* reaction W(C6H6)2* → W(cyclo[CCHCHCHCHCH])(C6H6)* + H* on W(110): harmonic transition-state theory on RPBE//rev-vdW-DF2 decadic logarithm of the forward rate coefficient in s⁻¹ at 200 °C 7.0, decadic logarithm of the forward rate coefficient in s⁻¹ at 300 °C 7.9, decadic logarithm of the forward rate coefficient in s⁻¹ at 400 °C 8.6, common logarithm of the reaction probability per molecule striking the surface from the gas at 300 °C -7.6
* bare β-Si3N4(0001), Ta atom (bonded to 4 N and H, and to N of the surface) of intact adsorbed Ta(NtBu)(NEt2)3, coverage 0.67 per nm²: PBEsol ΔSCF on r²SCAN+rVV10 geometries (remark: its lab check passed, but had no case like this; the surface is metastable, as it has a lower form; its calibration, in a metal, may not carry over; less sure for a transition metal in a compound) Ta 4f7/2 core-level binding energy (CLBE, from the surface's pre-adsorption vacuum level, aligned to one measured peak) 30.20 eV
* the reaction Ti(N(CH3)2)2Cl2* + SiCl3* → Ti(N(CH3)2)2Cl* + SiCl4* on Si-terminated C49-TiSi2(021) (axes a < c < b): r²SCAN+rVV10//rev-vdW-DF2 (remark: this method puts whole depositions too far uphill) energy change of the surface reaction, each species adsorbed on its own 0.83 eV
* InAlP2 in P-4m2, Pt on In's site: DD-RSH-CAM (remark: spin-orbit coupling matters here, and is left out; less sure for a partly filled d or f shell) donor level (1+/0) above E$_{v}$ 0.53 eV, donor level (1+/0) below E$_{c}$ 1.84 eV, acceptor level (0/1-) above E$_{v}$ 1.11 eV, acceptor level (0/1-) below E$_{c}$ 1.26 eV, double acceptor level (1-/2-) above E$_{v}$ 1.74 eV, double acceptor level (1-/2-) below E$_{c}$ 0.64 eV
* interstitial N atom in the subsurface layers of the Al/Ir-terminated IrAl(110) slab, N coverage 5.9 atoms/nm² (3 per cell), most weakly bound atom at its most stable subsurface site within 2.15 Å of the surface, the rest staying adsorbed: r²SCAN+rVV10 on rescaled rev-vdW-DF2 geometries (remark: the same calculation in rev-vdW-DF2 missed its lab check on pure metals; the layer reconstructs the surface, and other reconstructions may be lower; reference state: metastable, as a structure with two adatoms bonded lies lower) energy with respect to surface-adsorbed N 1.32 eV
* bare monoclinic HfO2(-111), surface Hf atom (bonded to 6 O, and to F of the adsorbate; 1.4 Å below the adsorbate-free surface's top heavy atom) beside intact adsorbed XeF2, coverage 0.76 per nm²: HSE06 ΔSCF on r²SCAN+rVV10 geometries (remark: its lab check passed, but had no case like this; at best metastable, as a reacted form is lower; less sure for a transition metal in a compound) Hf 4f7/2 binding energy shift relative to the substrate peak 0.20 eV
* zinc-blende InP in F$\bar{4}$3m, Ir$_\text{In}$, most favourable atomic arrangement for each defect charge: HSE06 lowest diagonal component of the elastic dipole tensor in its principal axes, for charge state +1 and a Fermi level at the valence band edge (positive if it swells the crystal) -8.5 eV, median eigenvalue of P$_{ij}$ for q = +1 and E$_{F}$ = E$_{v}$ (positive = lattice expansion) -8.2 eV, maximum eigenvalue of the elastic dipole tensor P$_{ij}$ for q = +1 and E$_{F}$ = E$_{VBM}$ (positive = expansive) -2.9 eV
* rhombohedral AlLaO$_{3}$, Ag$_\text{i}$, at the lowest point of the migration energy curve: r2SCAN (remark: rough, as the host's stress is far from linear; a rival form or path lies close; not checked against measurements) lowest diagonal component of the elastic dipole tensor in its principal axes, for charge state +1 and a Fermi level at the valence band edge (positive if it swells the crystal) 24.6 eV, median eigenvalue of P$_{ij}$ for q = +1 and E$_{F}$ = E$_{v}$ (positive = lattice expansion) 27.3 eV, maximum eigenvalue of the elastic dipole tensor P$_{ij}$ for q = +1 and E$_{F}$ = E$_{VBM}$ (positive = expansive) 38.0 eV
* second transition state in the aqueous cleavage of the Ge-O bond of Ge(OH)F2-OSiH3 (a cluster model of SiGe's oxide) by F⁻, 3 further explicit waters, etchant at 1 mol/L, associative path; at this point: H transfer: ωB97M-V/SMD//B3LYP-D4 Ge-O Wiberg bond order (bond to the leaving group) 0.67, intrinsic atomic orbital partial charge on the central germanium atom 1.82 e, IAO partial charge of the leaving oxygen atom -0.97 e
* monoclinic O$_{2}$Zr, nearest-neighbor Mg$_\text{Zr}$–C$_\text{O}$ pair, charge 0, at a 3-fold site of O, C1 symmetry, local vibrational mode: the only one, mainly a stretch of O-C: PBEsol at r²SCAN's lattice (remark: its lab check passed, but had no case like this) harmonic vibrational frequency 1255 cm⁻¹
* cubic Y2O3 in Ia-3, N on O's site next to N on O's site, charge +3, C1 symmetry: RPBE at r²SCAN's lattice N-N bond distance at the defect site 1.191 Å
* amorphous Al$_{2}$O$_{3}$ film on amorphous InGa$_{3}$Zn$_{2}$O$_{8}$, added Sn atom (bonded to 5 O at 1.95 to 2.18 Å; 0.1 Å into the amorphous Al2O3 from the interface) at Sn on Ga's site with added H (charge +2; 0.6 Å into the amorphous InGa3Zn2O8 from the interface) in a stack: HSE06 (remark: one small model of the interface; includes a wider rearrangement of the stack; an unsure alignment) IAO partial charge on Sn in the ground state 1.77 e